DFT results

At the DFT (r2SCAN) level, monoclinic Al2Pd2Sc [C2/m] shows a V/N of 16.8 Å^3/atom.
According to DFT (r2SCAN), rhombohedral CaBi2O6Te [R3] has an average atomic basin volume of calcium from Bader analysis of 12.4 Å^3, an average atomic basin volume of bismuth from Bader analysis of 20.2 Å^3, an average atomic basin volume of tellurium from Bader analysis of 16.9 Å^3 and an average atomic basin volume of oxygen from Bader analysis of 14.8 Å^3.
At the r²SCAN shifted to the HSE06 gap level, orthorhombic zinc metagermanate (ZnGeO3) [Amm2] shows a n_a(589 nm) of 1.76, a refractive index along the b axis at 589 nm of 1.76 and a real part of the refractive index for E ∥ c at 589 nm of 1.68.
According to DFT (r2SCAN), tetragonal GaZn2RuBa [P4/mmm] has a B_0 of 74 GPa.
At the DFT (r2SCAN) level, MgNi3C [Pm-3m] shows a N_3d(E_F) of Ni in states/(eV·Ni atom) of 1.18 and a N_2p(E_F) of C in states/(eV·C atom) of 0.62.
At the hybrid DFT (HSE06) level, triclinic AuN2Te [P-1] shows a calculated bandgap of 1.47 eV.
According to r²SCAN+rVV10, hexagonal Fe3Ba3Se7 [P63mc] has a B/G ratio of 3.40, a speed of longitudinal sound waves of 2.90 km s⁻¹, a transverse wave speed c_T of 1.33 km s⁻¹, a mean sound speed of 1.50 km s⁻¹, a Debye temperature of 146 K and a theoretical minimum κ_L of 0.33 W m⁻¹ K⁻¹.
At the DFT (r2SCAN) level, tetragonal Pd12Mn3Te [P4/mmm] shows an electron occupation of the 3d subshell per manganese atom of 5.4, a centre of gravity of the occupied Mn 3d states with respect to the Fermi energy of -2.92 eV, an electron occupation of the 4d subshell per palladium atom of 9.4, a centre of gravity of the occupied Pd 4d states with respect to the Fermi energy of -2.70 eV, an electron occupation of the 5s subshell per tellurium atom of 1.8 and a centre of gravity of the occupied Te 5s states with respect to the Fermi energy of -12.39 eV.
According to DFT (r2SCAN), monoclinic Pd5Si [C2/m] has a N_4d(E_F) of Pd in states/(eV·Pd atom) of 0.46 and a N_3p(E_F) of Si in states/(eV·Si atom) of 0.27.
According to DFT (r2SCAN), tetragonal AgBa5Si2 [I4/mcm] has a density of states at the Fermi level of 0.66 per eV per atom.
According to DFT (r2SCAN), tetragonal AuPt6Fe [P4/mmm] has an imaginary part of the interband dielectric function at 0.5 eV of 88, an imaginary part of the interband dielectric function at 0.75 eV of 72, an imaginary part of the interband dielectric function at 1 eV of 65, an imaginary part of the interband dielectric function at 1.25 eV of 53, an imaginary part of the interband dielectric function at 1.5 eV of 41 and an imaginary part of the interband dielectric function at 2 eV of 26.
According to DFT (r2SCAN), tetragonal Ni9Ge2Sb [P4/mmm] has a formation energy from the elements of -0.19 eV per atom.
According to r²SCAN+rVV10 shifted to the HSE06 gap, triclinic Bi2BaF12 [P1] has a refractive index n for 589 nm light polarised at 25° to the c axis of 1.59, a RI at 589 nm (vibration direction 12° from b) of 1.61 and a refractive index at 589 nm in a direction 45° from the a axis of 1.62.
At the DFT (r2SCAN) level, monoclinic AlGa2Zn8 [C2/m] shows a hyperbolic bandwidth of 0.00 eV and an average imaginary part of the interband relative permittivity (800–2500 nm) of 62.
At the DFT (r2SCAN) level, orthorhombic Ga4Au4La3 [Immm] shows a NN Au–Ga separation of 2.56 Å and a NN La–Au separation of 3.28 Å.
At the r²SCAN+rVV10 level, Na3Ba3AsP2 [P-62m] shows an effective mass of electrons of 0.41 m₀.
At the DFT (r2SCAN) level, RuIr2Zn [P4/mmm] shows a formation energy from the elements of -0.12 eV per atom.
According to r²SCAN+U shifted to the HSE06 gap, triclinic Ti3Mn5Ca5Sr3O24 [P1] has a RI (long-wavelength limit) of 2.44, an ε_∞ of 5.94, a refractive index at 589 nm of 2.67, a zero-frequency electronic birefringence Δn(0) of 0.029, an optical birefringence at 589 nm of 0.072 and an optical absorption edge at 1 μm⁻¹ (direct transitions only) of 2.49 eV.
At the r²SCAN+rVV10 level, C12H16Br2 [P21/c] shows an average atomic basin volume of carbon from Bader analysis of 9.2 Å^3, an average atomic basin volume of hydrogen from Bader analysis of 6.0 Å^3 and an average atomic basin volume of bromine from Bader analysis of 35.3 Å^3.
According to DFT (r2SCAN), C14 Co3W2Si has a shear modulus of 174 GPa, a Young's modulus E of 441 GPa, a transverse contraction ratio of 0.27, a ρ of 13.4 g/cm3, a bulk modulus of elasticity of 315 GPa and an A^U of 0.06.
According to DFT (r2SCAN), SrCa2Ge6 [P6/mmm] has a density of states at the Fermi level of 0.41 per eV per atom.
At the r²SCAN+U level, tetragonal UBaKO4 [I4mm] shows a magnetization M of 0.00 Bohr magnetons per atom.
According to r²SCAN+U, MnAl2AsO8 [Cmmm] has an imaginary part of the interband dielectric function at 0.5 eV of 7.4, an imaginary part of the interband dielectric function at 0.75 eV of 4.0, an imaginary part of the interband dielectric function at 1 eV of 2.1, an imaginary part of the interband dielectric function at 1.25 eV of 0.83, an imaginary part of the interband dielectric function at 1.5 eV of 0.29 and an imaginary part of the interband dielectric function at 2 eV of 0.54.
According to r²SCAN+rVV10, rhombohedral NpRb12O7 [R-3] has a Np-site μ_spin magnitude (incl. SOC) of 0.96 μ_B.